compound  symmetry  method  remark  result
In0.1875Al0.0625Ga0.75As/Al0.4375Ga0.5625As0.75Sb0.25 heterostructure on a (001) GaAs substrate  -  HSE06+SOC  -  conduction band offset (Al0.4375Ga0.5625As0.75Sb0.25 relative to In0.1875Al0.0625Ga0.75As) 0.468 eV; valence band offset (In0.1875Al0.0625Ga0.75As relative to Al0.4375Ga0.5625As0.75Sb0.25) -0.136 eV; calculated bandgap of In0.1875Al0.0625Ga0.75As 1.12 eV; calculated bandgap of Al0.4375Ga0.5625As0.75Sb0.25 1.45 eV
BiOCl on MgAl2S4  -  r²SCAN+rVV10  -  E_bind 11.7 meV/Å²; interlayer separation 3.41 Å; interfacial dipole step ΔV -0.0239 eV
R-3m Bi2GeTe4(0001) on R3c BaB2O4(11-20)  -  r²SCAN+rVV10 with HSE06 band edges  -  valence band offset (Bi2GeTe4 relative to BaB2O4) 2.26 eV; conduction band offset (Bi2GeTe4 relative to BaB2O4) -4.12 eV
CuGa3As2Te2  P-4m2  r²SCAN  -  ρ_calc 5.64 g cm⁻³; energy relative to competing phases 16 meV atom⁻¹; cohesion energy 3.21 eV atom⁻¹
hexagonal Ta4AlC3(0001)/rhombohedral Ga2O3(0001)  -  r²SCAN+rVV10  -  d_min (film–substrate) 1.80 Å; interface dipole barrier 0.727 eV
B1 ErAs(100)/orthorhombic Zr3AlN(001)  -  r²SCAN+rVV10  -  work per unit area to separate the interface into two free surfaces 1.86 J/m^2; d_min (film–substrate) 2.54 Å; Φ(ErAs) − Φ(Zr3AlN) 0.519 eV
cubic CdSe(100)/hexagonal CdS(10-10) heterojunction  -  r²SCAN+rVV10 with HSE06 band edges  -  valence band offset (CdSe relative to CdS) 0.581 eV; conduction band offset (CdSe relative to CdS) -0.220 eV
P-4m2 InGaP2(100) [zincblende (110)] on I4/mmm Bi2O2Se(103)  -  r²SCAN+rVV10 with HSE06 band edges  -  valence band offset (InGaP2 relative to Bi2O2Se) 0.589 eV; conduction band offset (InGaP2 relative to Bi2O2Se) 1.42 eV
orthorhombic TiGe2(010) contact to trigonal BaMg2P2(0001)  -  r²SCAN+rVV10 with HSE06 band edges  this method failed a lab check: a barrier's change between two metals on one substrate  barrier height Φ_Bn 0.473 eV; barrier height Φ_Bp 1.28 eV
tetragonal Ba2OTe(001)/tetragonal PrSF(001)  -  r²SCAN+rVV10  -  work per unit area to separate the interface into two free surfaces 0.323 J/m^2; d_min (film–substrate) 3.29 Å; interface dipole barrier -0.526 eV
Li2Sr2Sn3  Cmcm, No. 63  r²SCAN  -  work of adhesion to MgO(001) (r2SCAN) 0.34 J/m^2; W_adh/(2γ_film) on MgO(001) calculated with r²SCAN 0.28
cubic K2SiF6(111)/hexagonal MoTe2(0001) heterojunction  -  r²SCAN+rVV10 with HSE06 band edges  -  valence band offset (K2SiF6 relative to MoTe2) -4.60 eV; conduction band offset (K2SiF6 relative to MoTe2) 4.40 eV
hexagonal CdSe(10-10)/cubic SrS(100)  -  r²SCAN+rVV10  -  work per unit area to separate the interface into two free surfaces 0.454 J/m^2; d_min (film–substrate) 2.63 Å; interface dipole barrier 1.73 eV
orthorhombic Rb2S5(001)/tetragonal Sr3SiO5(101)  -  r²SCAN+rVV10  -  work per unit area to separate the interface into two free surfaces 1.00 J/m^2; d_min (film–substrate) 1.55 Å; interface dipole barrier 0.113 eV
orthorhombic FeB(210)/cubic NaCl(100)  -  r²SCAN+rVV10  -  d_min (film–substrate) 2.76 Å; interface dipole barrier 1.31 eV
B32 LiGa(110) contact to zinc-blende BN(110)  -  r²SCAN+rVV10 with HSE06 band edges  this method failed a lab check: a barrier's change between two metals on one substrate  barrier height Φ_Bn 2.83 eV; barrier height Φ_Bp 2.97 eV
NiSi2/GaSb(001) contact  -  r²SCAN  -  interface energy 0.896 J/m^2
orthorhombic PtGe2(010)/monoclinic Pd7Se2(001)  -  r²SCAN+rVV10  -  work per unit area to separate the interface into two free surfaces 2.58 J/m^2; d_min (film–substrate) 2.37 Å; Φ(PtGe2) − Φ(Pd7Se2) -0.237 eV
tetragonal Sn(110)/cubic NiAl(111), fit 3  -  r²SCAN+rVV10  -  work per unit area to separate the interface into two free surfaces 2.70 J/m^2; d_min (film–substrate) 2.50 Å; Φ(Sn) − Φ(NiAl) 0.104 eV
Hf(0001) coating on YOF(0001)  -  r²SCAN+rVV10  this method failed a lab check: a work of adhesion's change between two substrates  reversible work per unit area to separate the interface into two free surfaces 0.800 J/m^2; work of adhesion W_ad (at most 2γ_metal) 0.795 J/m^2; equilibrium contact angle 129 °
P63/mcm Y5Si3(0001) on Fm-3m Cu(111)  -  r²SCAN+rVV10  -  work per unit area to separate the interface into two free surfaces 2.60 J/m^2; d_min (film–substrate) 2.39 Å; Φ(Y5Si3) − Φ(Cu) -1.11 eV
In(101)/GaSe monolayer  -  r²SCAN+rVV10  -  unrelaxed work of adhesion 0.321 J/m^2; interface distance d 3.36 Å; WF of the contact 3.91 eV; ΔE_vac on adding the sheet 0.0310 eV
Im-3m Na(110) on C2/m Pt3Si(110)  -  r²SCAN+rVV10  -  work per unit area to separate the interface into two free surfaces 1.81 J/m^2; d_min (film–substrate) 2.78 Å; Φ(Na) − Φ(Pt3Si) -2.62 eV
tetragonal InGaP2(112) [zincblende (110)]/rhombohedral RbLaSe2(10-14) heterojunction  -  r²SCAN+rVV10 with HSE06 band edges  -  valence band offset (InGaP2 relative to RbLaSe2) 0.676 eV; conduction band offset (InGaP2 relative to RbLaSe2) -0.414 eV